1. Pb2Ge3C (#156): PBEsol ΔH_f 0.6 eV/atom
2. CsCrP2S7 (C2): PBEsol ΔH_f -0.6 eV/atom
3. Ni4Au2Ag3 (#12): PBEsol ΔH_f 0.2 eV/atom
4. Cu3AuS2 (#155): LDA ΔH_f -0.1 eV/atom
5. MgSc2HfO6 (#146): HSE06 ΔH_f -3.5 eV/atom
6. C7H6N4Se (#2): rVV10 ΔH_f 0.1 eV/atom
7. HfTa2Si2 (#127): PBEsol ΔH_f -0.7 eV/atom
8. CuGaP2Se6 (#163): rev-vdW-DF2 ΔH_f -0.2 eV/atom
9. MoW2C (Cmcm): WC (remark: doubtful: it includes the strain energy of another functional's geometry) ΔH_f 0.1 eV/atom
10. Cu2B2S3Se (C2), C2 order with 42% unlike pairs: PET-OMAD-S (machine-learned potential) ΔH_f -0.3 eV/atom
11. Y2Zn2Pb (#127): r2SCAN ΔH_f -0.5 eV/atom
12. Pt2Ni3Si4 (#156): r2SCAN ΔH_f -0.4 eV/atom